Simulation summary

| Formula | Space group | Case | Method | Result |
|---|---|---|---|---|
| Bi2Sb4SeTe8 | Cm | +3.6% biaxial strain in the (001) plane, other dimensions held | rev-vdW-DF2 | elastic strain energy 21.89 meV atom⁻¹; mean in-plane stress σ∥ (positive = tensile) 2.734 GPa |
| Ca4RuO6 | R-3c | -1.6% uniaxial strain along [0001] | MACE-MPA-0 (machine-learned potential) | elastic strain energy 2.100 meV atom⁻¹; stress along the uniaxial loading direction (positive for tension) -3.230 GPa |